First-principles data

Task: estimate the DFT (r2SCAN) result for rhombohedral Mg2NH (R-3m) (remark: without LO-TO splitting).
Answer: highest Γ-point phonon frequency 843 cm⁻¹

Task: estimate the PET-OMat-S (machine-learned potential) result for tetragonal ZnNi6W (P4/mmm) (remark: without LO-TO splitting).
Answer: highest Γ-point phonon frequency 274 cm⁻¹

Task: estimate the hybrid DFT (HSE06) result for cubic CdRa2SeO6 (Fm-3m) (lattice parameters set to Ra2ZnSeO6 values) (remark: without LO-TO splitting).
Answer: highest Γ-point phonon frequency 741 cm⁻¹

Task: estimate the LDA+U result for rhombohedral ZnMgO2 (R-3m) (remark: without LO-TO splitting).
Answer: highest Γ-point phonon frequency 568 cm⁻¹

Q: What does DFT (PBEsol) give for tetragonal NbSrNO2 (I4cm) (-0.5% [110] uniaxial strain) (remark: without LO-TO splitting)?
A: The highest Γ-point phonon frequency is 903 cm⁻¹.

Task: estimate the DFT (PBEsol) result for tetragonal HfAsP (P4/nmm) (remark: without LO-TO splitting).
Answer: highest Γ-point phonon frequency 331 cm⁻¹

Q: What does hybrid DFT (HSE06) give for Fe3Ge (Pm-3m) (-3% uniaxial strain along [111], other dimensions held) (remark: without LO-TO splitting)?
A: The highest Γ-point phonon frequency is 314 cm⁻¹.

Task: estimate the DFT (r2SCAN) result for Sr2ScTaO6 (I4/m) (remark: without LO-TO splitting).
Answer: highest Γ-point phonon frequency 841 cm⁻¹